Computed values

## pyrite-type PdAs2
HSE06 with spin–orbit coupling results
undoped carriers of each sign (300 K): 2.5e+20 per cm³
undoped carriers of each sign (600 K): 3.1e+20 per cm³
undoped carriers of each sign (900 K): 4.1e+20 per cm³

## rock-salt LuBi
r2SCAN with spin–orbit coupling results
remark: The undoped crystal's own electrons and holes change the coefficient by 10 μV/K or more up to 10²¹ per cm³ at 300 K, up to 10²¹ at 600 K and up to 10²¹ at 900 K, and the second set's often at heavier doping and lower temperature too. Those values, of which some even have their sign reversed, hang on the overlap, and on giving electrons and holes the same relaxation time. r2SCAN can close a real gap. HSE06 gives these bands no gap
undoped carriers of each sign (300 K): 6.8e+20 per cm³
undoped carriers of each sign (600 K): 6.9e+20 per cm³
undoped carriers of each sign (900 K): 7.2e+20 per cm³

## TeSe5 (C2)
r2SCAN with spin–orbit coupling results
remark: The undoped crystal's own electrons and holes change the coefficient by 10 μV/K or more up to 10¹⁸ per cm³ at 900 K, and the second set's often at heavier doping and lower temperature too. Those values hang on the gap, and on giving electrons and holes the same relaxation time. r2SCAN usually makes a gap too narrow. HSE06 gives these bands a gap of 1.28 eV
undoped carriers of each sign (600 K): 1.4e+16 per cm³
undoped carriers of each sign (900 K): 5.3e+17 per cm³

## ordered Mg0.5Hg0.5Te (R3m)
HSE06 with spin–orbit coupling results
undoped carriers of each sign (600 K): 5.8e+15 per cm³
undoped carriers of each sign (900 K): 1.4e+17 per cm³

## La2Ag2O2SeS (P4mm)
r2SCAN with spin–orbit coupling results
undoped carriers of each sign (900 K): 2.1e+15 per cm³

## Ba2LaSnS5 (Cmc2_1)
r2SCAN with spin–orbit coupling results
remark: The undoped crystal's own electrons and holes change the coefficient by 10 μV/K or more up to 10²¹ per cm³ at 300 K, up to 10²¹ at 600 K and up to 10²¹ at 900 K, and the second set's often at heavier doping and lower temperature too. Those values, of which some even have their sign reversed, hang on the overlap, and on giving electrons and holes the same relaxation time. r2SCAN can close a real gap. HSE06 gives these bands no gap
undoped carriers of each sign (300 K): 1.9e+21 per cm³
undoped carriers of each sign (600 K): 1.9e+21 per cm³
undoped carriers of each sign (900 K): 1.9e+21 per cm³

## CdO (F-43m)
r2SCAN with spin–orbit coupling results
remark: The undoped crystal's own electrons and holes change the coefficient by 10 μV/K or more up to 10¹⁹ per cm³ at 300 K, up to 10²⁰ at 600 K and up to 10²⁰ at 900 K, and the second set's often at heavier doping and lower temperature too. Those values, of which some even have their sign reversed, hang on the gap, and on giving electrons and holes the same relaxation time. r2SCAN usually makes a gap too narrow. HSE06 gives these bands a gap of 0.97 eV
undoped carriers of each sign (300 K): 1.1e+18 per cm³
undoped carriers of each sign (600 K): 7e+18 per cm³
undoped carriers of each sign (900 K): 2e+19 per cm³

## type-II clathrate Ge (Fd-3m)
HSE06 results
undoped carriers of each sign (900 K): 1.7e+16 per cm³

## FeB-type TiSi (Pnma)
HSE06 with spin–orbit coupling results
undoped carriers of each sign (300 K): 5.4e+20 per cm³
undoped carriers of each sign (600 K): 6.7e+20 per cm³
undoped carriers of each sign (900 K): 8.7e+20 per cm³

## CuAl3P2Se2 (P-4m2)
HSE06 with spin–orbit coupling results
undoped carriers of each sign (900 K): 1.4e+15 per cm³

## Cu3AsSeS3 (Cm)
r2SCAN with spin–orbit coupling results
remark: The undoped crystal's own electrons and holes change the coefficient by 10 μV/K or more up to 10²⁰ per cm³ at 300 K, up to 10²¹ at 600 K and up to 10²¹ at 900 K, and the second set's often at heavier doping and lower temperature too. Those values hang on the overlap, and on giving electrons and holes the same relaxation time. r2SCAN can close a real gap. HSE06 gives these bands a gap of 0.39 eV
undoped carriers of each sign (300 K): 1.3e+20 per cm³
undoped carriers of each sign (600 K): 2e+20 per cm³
undoped carriers of each sign (900 K): 3.3e+20 per cm³

## rhombohedral CsGeBr3
r2SCAN with spin–orbit coupling results
undoped carriers of each sign (600 K): 9.6e+13 per cm³
undoped carriers of each sign (900 K): 9.8e+15 per cm³